[r2SCAN+rVV10] zero-bias junction of FE Hf0.5Zr0.5O2(001) (Pca2_1) with O-terminated IrO2(100) on both sides, 8 cation planes thick, ordered alloy, rutile IrO2 strained to fit the film, abrupt single-domain model, polarization counted from cubic fluorite, with 1 O added for each outermost cation at its top interface, polarized toward the top interface, at the interface that the polarization points away from (remark: not checked against measurements): areal density of contacts between oxygen in the film and iridium in the electrode = 7.6 per nm², smallest interatomic separation between film-side O and electrode-side Ir = 1.84 Å, average length of interfacial contacts between O atoms of the film and Ir atoms of the electrode = 1.91 Å, areal density of contacts between hafnium in the film and oxygen in the electrode = 6.3 per nm², smallest interatomic separation between film-side Hf and electrode-side O = 2.23 Å, average length of interfacial contacts between Hf atoms of the film and O atoms of the electrode = 2.49 Å